{"compound": "C12H13ClO4", "space_group": "P-1", "method": "r2SCAN+rVV10", "carbon 2p occupation number per atom": 2.7, "occupied C 2p band centre relative to the VBM [eV]": -5.32, "hydrogen 1s occupation number per atom": 0.7, "occupied H 1s band centre relative to the VBM [eV]": -5.52, "oxygen 2p occupation number per atom": 4.2, "occupied O 2p band centre relative to the VBM [eV]": -4.25}
{"compound": "rhombohedral SrRh12Si6", "space_group": "R-3m", "method": "DFT-r2SCAN", "rhodium 4d occupation number per atom": 8.4, "occupied Rh 4d band center relative to the Fermi level [eV]": -2.82, "silicon 3p occupation number per atom": 2.6, "occupied Si 3p band center relative to the Fermi level [eV]": -4.43}
{"compound": "tetragonal Pa2NiC2", "space_group": "I4/mmm", "method": "DFT-r2SCAN", "ε″ (interband, 3 eV)": 23, "ε″ (interband, 5 eV)": 8.1}
{"compound": "monoclinic Y3CS2", "space_group": "C2/m", "method": "DFT-HSE06", "theoretical bandgap energy [eV]": 0.00}
{"compound": "monoclinic La2HgOsO8", "space_group": "C2/m", "method": "r2SCAN shifted to the HSE06 gap", "theoretical optical absorption onset relative to E_g [eV]": 0.30, "direct optical absorption onset E_onset at 10 μm⁻¹ [eV]": 2.45, "589 nm absorption coefficient due to k-conserving transitions [per μm]": 0.015, "ideal solar conversion efficiency of a 0.5 micron thick PV cell without phonon-assisted absorption [%]": 15.8}
{"compound": "tetragonal CaHfIr2Al", "space_group": "I-4m2", "method": "DFT-r2SCAN", "density of states at the Fermi level with spin-orbit coupling [per eV per atom]": 0.49, "cohesive energy including spin-orbit coupling [eV atom⁻¹]": 5.72}
{"compound": "tetragonal YCu2Sb2O4S2", "space_group": "I4/mmm", "method": "r2SCAN+rVV10", "orbital-resolved DOS at E_F for Y 4d (eV⁻¹ per Y atom)": 0.011, "orbital-resolved DOS at E_F for Cu 3d (eV⁻¹ per Cu atom)": 0.49, "orbital-resolved DOS at E_F for Sb 5s (eV⁻¹ per Sb atom)": 0.043, "orbital-resolved DOS at E_F for Sb 5p (eV⁻¹ per Sb atom)": 0.039, "orbital-resolved DOS at E_F for O 2p (eV⁻¹ per O atom)": 0.020, "orbital-resolved DOS at E_F for S 3p (eV⁻¹ per S atom)": 0.62}
{"compound": "orthorhombic TbNiGe2", "space_group": "Cmcm", "method": "DFT-r2SCAN", "Bader volume averaged over Tb sites [Å^3]": 17.1, "Bader volume averaged over Ni sites [Å^3]": 14.2, "Bader volume averaged over Ge sites [Å^3]": 19.5}